{"compound": "ReCu₃Al₂", "space_group": "P4/nmm", "method": "r2SCAN+rVV10", "magnetic moment per atom [Bohr magnetons per atom]": 0.00}